Computed values

B2 cobalt aluminide, hafnium replacing aluminum, doped with 12.5% hafnium by PBEsol+SOC (remark: doubtful) -> total magnetic moment per cell 1.067 μB
Ruddlesden-Popper Ba2ZrO4 (I4/mmm), indium replacing zirconium, 1 of 5 replaced by GGA-PBEsol (remark: doubtful: the moment doesn't fit the electron count, so bands are partly filled on this k-mesh) -> total magnetic moment per cell 0.802 μB, largest single-site spin moment (m_max) 0.084 μB
ZnWO4 (P2/c), Ga substituting for W, 12.5% Ga by LDA -> total magnetic moment per cell 3 μB, largest single-site spin moment (m_max) 0.720 μB
LaMn7O12 (Im-3), neutral O vacancy, 40-atom cell by HSE12 -> total magnetic moment per cell 58 μB, largest single-site spin moment (m_max) 4.168 μB
YGe2NbO8 (I-4m2), gallium replacing germanium (site 1 of 2), 1 of 8 replaced by GGA-PBEsol (remark: doubtful: the moment doesn't fit the electron count, so bands are partly filled on this k-mesh) -> total magnetic moment per cell 0.871 μB, largest single-site spin moment (m_max) 0.035 μB
Cd8S5SeTe2 (Pmm2), arsenic replacing tellurium, 1 of 4 replaced by r2SCAN+D4 (remark: doubtful) -> total magnetic moment per cell 0.340 μB, largest single-site spin moment (m_max) 0.121 μB
Y2Cu2Te (P-6m2), manganese replacing copper (site 2 of 2), doped with 25% manganese by HISS (remark: doubtful) -> total magnetic moment per cell 3.618 μB
In5GaN6 (R3), neutral indium-site vacancy (site 1 of 3), 24 atoms per supercell by MGGAC -> total magnetic moment per cell 3.01 μB, largest single-site spin moment (m_max) 0.605 μB
NaNiAsO4 (P-1), neutral O interstitial, 42-atom cell by r2SCAN+rVV10 -> total magnetic moment per cell 12 μB, largest single-site spin moment (m_max) 1.690 μB
double perovskite Rb2NaInF6, manganese replacing sodium, 1 of 4 replaced by r2SCAN+rVV10 (remark: doubtful: the moment doesn't fit the electron count, so bands are partly filled on this k-mesh) -> total magnetic moment per cell 5.407 μB, largest single-site spin moment (m_max) 4.444 μB
SrAl6HfO12 (C2), neutral aluminum-site vacancy (site 4 of 4), 40 atoms per supercell by GGA-PBEsol (remark: doubtful: the cell isn't fully relaxed) -> total magnetic moment per cell 3 μB, largest single-site spin moment (m_max) 0.421 μB
InSiTe3 (P-31m), Gd substituting for In, 1 in 6 by rVV10 -> total magnetic moment per cell 7 μB, largest single-site spin moment (m_max) 6.953 μB
Cd3Ga2HfO8 (P1), silver replacing cadmium (site 3 of 3), 1 of 6 replaced by HLE16 -> total magnetic moment per cell 0.999 μB, largest single-site spin moment (m_max) 0.244 μB
Ga7P6As (R3m), germanium replacing gallium (site 6 of 7), 1 of 21 replaced by HSE12 (remark: doubtful) -> total magnetic moment per cell 0.500 μB, largest single-site spin moment (m_max) 0.060 μB
LiNbO3-type zinc metagermanate (R3c), iron replacing germanium, 1 of 8 replaced by GGA-PBEsol -> total magnetic moment per cell 4 μB, largest single-site spin moment (m_max) 3.095 μB
orthorhombic copper germanate, magnesium replacing copper, doped with 25% magnesium by LDA+U (remark: not the ground state; doubtful) -> total magnetic moment per cell 1 μB, largest single-site spin moment (m_max) 0.732 μB